Within scalar-relativistic r2SCAN, a two-atom system of uncharged F and Sb in free space (lowest-energy electronic solution found) is found to have a highest occupied molecular orbital energy at a separation of 0.5 Å of -3.00 eV, a highest occupied molecular orbital energy at a separation of 0.6 Å of -4.24 eV, a highest occupied molecular orbital energy at a separation of 0.7 Å of -4.64 eV, a highest occupied molecular orbital energy at a separation of 0.8 Å of -4.57 eV, a highest occupied molecular orbital energy at a separation of 0.9 Å of -3.89 eV and a highest occupied molecular orbital energy at a separation of 1 Å of -4.71 eV.

Within optB88-vdW//rev-vdW-DF2, the reaction of an adsorbed hydrogen atom with PtF* to yield HF* and an adsorbed platinum atom on the Si-terminated PtSi(011) facet (unit cell with b < a < c) (remark: this method puts whole depositions too far uphill) is found to have a reaction energy with each species adsorbed separately of 0.63 eV.

the reaction TaCp(CO)4* → TaCp(CO)3* + CO* on Si-terminated TaSi2(10-12) was studied in r2SCAN+rVV10//rev-vdW-DF2 (remark: the same calculation in rev-vdW-DF2 missed its lab check; the surface itself rearranges; no saddle, and the path may rise further), where its forward barrier on the proposed reaction coordinate, measured from the adsorbed reactant equals 0.10 eV.

Zn(C₂H₅)(hfac) on Cu(111) (hfac: hexafluoroacetylacetonate) was studied in rev-vdW-DF2, where its shortest adsorbate-to-substrate Zn–Cu bond distance equals 2.53 Å, its Zn-C bond length of the adsorbed species equals 2.02 Å, its longest C–C bond in the adsorbed species equals 1.55 Å, its maximum Zn-O bond length within the adsorbate equals 2.07 Å, its O-C bond length of the adsorbed species equals 1.26 Å and its maximum C-F bond length within the adsorbate equals 1.36 Å.

The band of the Si-O stretch of OH bonded to Si (mixed with the motion of the slab's own bonds; the higher in wavenumber of 2 such; one mode per cell) at the reacting site before the step O-H* + SiHCl3 → O-SiHCl2* + HCl on amorphous SiO₂ with a surface OH density of 4.1 nm⁻² (1.5 nm² supercell) was studied in DFT (PBEsol) (remark: not checked against measurements; one small patch, and a learned potential made the glass; rough, from few k-points), where its total in-plane IR intensity per cell (both components added) equals 29 km/mol.

A C atom (bonded to 3 H and O; one of 4 alike) of intact adsorbed Ti(OMe)4 on clean Si(100)-p(2×2) with buckled dimers (adsorbed at a surface density of 0.85 × 10¹⁴ per cm²) was studied in r2SCAN ΔSCF on r2SCAN+rVV10 geometries (remark: not checked against measurements; less sure, as electrons probably drifted into a level that the hole pulls down), where its core-level C 1s binding-energy shift (relative to C bonded to 3 H and O in gaseous Ti(OMe)4) equals -0.07 eV and its final-state (screening) part of the C 1s shift (relative to C bonded to 3 H and O in gaseous Ti(OMe)4) equals -1.61 eV.

gaseous TiF4(NMe3) (name: tetrafluoro(trimethylamine)titanium) was studied in ωB97X-D3(BJ), where its vibrational zero-point energy equals 3.657 eV.

A Ga atom (bonded to 1 O at 2.12 Å and 3 As at 2.42 to 2.57 Å; 1.0 Å into the In0.5Ga0.5As from the interface) in a stack of Al₂O₃ on (110)-oriented In₀.₅Ga₀.₅As was studied in HSE06 ΔSCF (remark: atoms' shifts narrowly missed their lab check; one small model of the interface; the alloy is an ordered stand-in), where its Ga 2p BE shift (reference: mean peak position inside the In₀.₅Ga₀.₅As) equals 0.56 eV.

An O atom (bonded to 1 In, 1 Ga and 2 Zn; 3.57 Å from the defect) at interstitial H (charge -1; as H on metal; nearest metals Zn at 1.7 Å, Zn at 1.7 Å, Ga at 2.8 Å, Zn at 3.4 Å and Ga at 3.5 Å) in am-InGaZnO₄ was studied in r2SCAN meta-GGA (remark: not checked against measurements; a learned potential made the glass; usually not the lowest form at this charge; includes a lasting rearrangement of the glass; without the cell's charged background, about 0.2 eV higher per unit of positive charge; with the core hole its sign may differ), where its initial-state O 1s core-level shift (CLS) from the mean O binding energy in the defect-free film equals -0.19 eV and its initial-state contribution to the O 1s binding energy shift, referenced to the same atom with no defect present equals 0.03 eV.

Si–N bond rupture in the Si(NHSiH₃)(OSiH₃)(OH)-NHSiH₃ cluster model of silicon oxynitride on reaction with H2O in aqueous medium (associative pathway in pure water, 3 extra explicit H2O) was studied in ωB97M-V/SMD//B3LYP-D4 (remark: this method missed its lab check; the change with temperature is unreliable; ωB97M-V's Si-N barriers are far below those from measured etch rates), where its free energy of activation ΔG_act (80 °C, max. rise from reactants or any prior minimum) equals 98.4 kJ mol⁻¹, its base-10 logarithm of the per-bond Eyring rate (s⁻¹) in neat water at 80 °C equals -1.7, its free energy of activation ΔG_act (160 °C, max. rise from reactants or any prior minimum) equals 115.7 kJ mol⁻¹ and its base-10 logarithm of the per-bond Eyring rate (s⁻¹) in neat water at 160 °C equals -1.0.

Within ωB97M-V//ωB97X-D3(BJ), the gas-phase dissociative ionization e⁻ + ZnI2 → ZnI⁺ + I + 2 e⁻ (remark: not checked against measurements) is found to have a thermodynamic threshold (T = 0 K) of 11.41 eV.

a vacancy of O at the 180° domain wall on (100) in polar orthorhombic (Pca21) Hf0.5Zr0.5O2 (with the tetragonal pattern kept and the polar layers in register, cations ordered in planes that alternate along c, charge +2, defect at (0.25, 0.75, 0.25) of the non-polar parent's cell, 3-fold O site, one defect per 51 Å² of wall) was studied in HSE06 on r2SCAN+rVV10 geometries (remark: not checked against measurements; the defect changes its form as the wall passes; the periodic cell distorts the wall's potential step; uncorrected for its images' field, which can attract the wall), where its magnitude of the defect energy difference between the two domains equals 0.049 eV.

Within PBEsol (partly with r2SCAN force constants) + T-matrix and Boltzmann transport, Mn incorporated on the C sublattice in 3C-silicon carbide in F-43m (charge +2, 3 unpaired electrons, Mn relaxed off the site, like an interstitial beside a vacancy, no free-carrier scattering, 1e20 defects/cm³) (remark: the same calculation in r2SCAN missed its lab check on dopants that give free carriers; the defect's scattering is probably a little low; leaves out scattering by the defect's spin or reorientation; may not be converged in the phonon mesh; from a small supercell, whose images affect the defect strongly) is found to have a lattice contribution to thermal conductivity at room temperature including boundary scattering with Lb = 20 nm of 24.9 W/(m·K), a lattice contribution to thermal conductivity at room temperature including boundary scattering with Lb = 100 nm of 46.3 W/(m·K) and a lattice contribution to thermal conductivity at room temperature including boundary scattering with Lb = 1000 nm of 69.7 W/(m·K).

Within LAK on r2SCAN geometries, GaN (hexagonal, P63mc) with 2.78% Be occupancy on the Ga site (1.2×10²¹ cm⁻³) (neutral dopants arranged periodically, fixed undoped r2SCAN cell, without spin-orbit interaction) (remark: not checked against measurements) is found to have a ratio of free-hole concentration to dopant concentration of 1.

A vacancy–vacancy defect pair (V_B–V_N) in c-boron nitride (charge +1, spin 1/2, about Cs symmetry, nucleus: N with 3 B at 1.52 Å, with the most spin) was studied in PBEsol on HSE06 geometries, where its ¹⁴N isotropic hyperfine coupling constant equals 37.3 MHz, its ¹⁴N dipolar HFCC A_dip (A∥ = A_iso + 2A_dip) equals 25.2 MHz, its ¹⁴N quadrupole coupling constant e²qQ/h equals 1.07 MHz and its site spin magnetisation (Voronoi-cell integration) equals 0.475 electrons.

Within CCSD(T)//ωB97X-D3(BJ), the gas-phase dissociative electron attachment e⁻ + InH2Ph → InH2⁻ + Ph (remark: not checked against measurements) is found to have a thermodynamic threshold (T = 0 K) of 1.85 eV.

the gas-phase reaction cymene → cyclo[C(C(CH3)2)CHCHC(CH3)CHCH] + H (cymene: p-cymene) was studied in ωB97M(2)//PBE0-D3(BJ) (remark: not checked against measurements), where its 298 K enthalpy of reaction equals 366.9 kJ mol⁻¹.

Within transition-state theory on optB88-vdW//r2SCAN+rVV10, the reaction [C2H3O2]* + MoF6 → F* + [C2H3O2]MoF5* at a full inhibitor layer of acetic acid (bound by AcOH + OH* → C2H3O2* + H2O; 5.4 per nm²) on a-Al₂O₃ (7.2 OH/nm²) (A = 1.11 nm², P = 10 Pa) (remark: not checked against measurements; from a constrained structure, not a true saddle; one patch of a glass that a learned potential made; other bonds change too; the constraint may raise the top; the product can fall back, so it assumes a further step that takes 1 s; the reference layer relaxed to a lower form; the slab has a lower form; with estimated vibrations) is found to have a base-10 logarithm of the per-site net rate in s⁻¹ at 250 °C, assuming no competing reactions of -26.3, a base-10 logarithm of the per-site net rate in s⁻¹ at 400 °C, assuming no competing reactions of -23.6 and a base-10 logarithm of the per-site net rate in s⁻¹ at 550 °C, assuming no competing reactions of -21.9.

gaseous GaCl2Br⁺ (doublet, cation of: bromodichlorogallium) was studied in ωB97X-D3(BJ), where its harmonic vibrational wavenumber (mode 1 of 6, in increasing order) equals 75 cm⁻¹, its harmonic vibrational wavenumber (mode 2 of 6, in increasing order) equals 109 cm⁻¹, its harmonic vibrational wavenumber (mode 3 of 6, in increasing order) equals 139 cm⁻¹, its harmonic vibrational wavenumber (mode 4 of 6, in increasing order) equals 225 cm⁻¹, its harmonic vibrational wavenumber (mode 5 of 6, in increasing order) equals 396 cm⁻¹ and its harmonic vibrational wavenumber (mode 6 of 6, in increasing order) equals 555 cm⁻¹.

Within r2SCAN + Landauer transport, H at the Σ3 (111)[1-10] symmetric tilt grain boundary in bcc Mo (interstitial, 1.45 solute atoms per nm²) (remark: this method missed its lab check on pure metals' clean boundaries; may not be converged) is found to have a ΔRA relative to the clean boundary of 0.056 fΩ m², a resistance-area product of 0.840 fΩ m², a 1 − T̄ (T̄ = mean electron transmission probability) of 50.4 % and a Landauer conductance per unit cross-sectional area of 0.6001 ×10¹⁵ S/m².

wurtzite AlN with B on 4.17% of the cation sites (stress-free, one quasi-random Al46B2N48 cell, single domain) was studied in r2SCAN+rVV10 (remark: this method missed its lab check), where its d33 equals 4.8 pm/V, its d31 equals -2.0 pm/V, its d15 equals -2.2 pm/V and its clamped-film piezoelectric coefficient d33,f along c equals 3.74 pm/V.

A C atom (in C2H5Zn; bonded to 3 H and C) of reacted ZnEt2 (split into C2H5Zn (on Co and Si) and C2H5 (on Si)) on CoSi₂(111) without adsorbates, its outer trilayer consisting of one Co plane between two Si planes (adsorbed at a surface density of 0.91 × 10¹⁴ per cm²) was studied in PBEsol ΔSCF on r2SCAN+rVV10 geometries (remark: not checked against measurements; other products may be lower), where its C 1s CLS (reference: C bonded to 3 H and C in gas-phase Et2Zn, work function φ of the adsorbate-free surface added) equals -1.38 eV.

Within rev-vdW-DF2, CH3 adsorbed on Al/Ni-terminated NiAl(110) precovered with 8.5 CH3 per nm² (0.94 nm² surface supercell) is found to have a total net Bader charge summed over the adsorbate atoms of -0.68 e, an adsorbate-induced work function change of 0.00 eV and a highest harmonic vibrational frequency of the adsorbate of 3066 cm⁻¹.

Within ωB97M-V/C-PCM//B3LYP-D4, Si–O bond cleavage by HF in the low-k organosilicate cluster model Si(CH₃)₂(OH)-OH in aqueous solution (with 3 extra explicit water molecules and 1 M etchant, via a direct route with no adduct, other than the lowest route identified) (remark: this method missed its lab check) is found to have a free energy of activation ΔG_act (25 °C, max. rise from reactants or any prior minimum) of 109.9 kJ mol⁻¹.